Simulation summary

| crystal | symmetry | theory | result |
|---|---|---|---|
| HfPd2Ga2 | Pmmn, no. 59 | r2SCAN meta-GGA | ρλ product along the least favorable axis 39.4 ×10⁻¹⁶ Ω m² |
| YAl11 | I41/amd | r2SCAN meta-GGA | ρλ product along the least favorable axis 14.5 ×10⁻¹⁶ Ω m² |
| Au2TiAl | P4/mmm, no. 123 | r2SCAN meta-GGA | ρλ product along the least favorable axis 13.0 ×10⁻¹⁶ Ω m²; transport spin polarisation -17 % |
| ScHfNi | Pnma, no. 62 | r2SCAN meta-GGA | ρλ product along the least favorable axis 33.1 ×10⁻¹⁶ Ω m² |